Simulation summary

formula & system & functional & remark & 1σ spread of the Zn 2p core-level binding-energy shift over 5 sites where that atom is Zn [eV] \\
\hline
non-crystalline In-Zn oxide of metal composition In:Zn = 1:2 & nearest metal to an H on metal at an O vacancy holding one H (charge +1) & HSE06 ΔSCF on r2SCAN geometries & not checked against measurements; a learned potential made the glass; some sites include a lasting rearrangement of the glass & 0.22 \\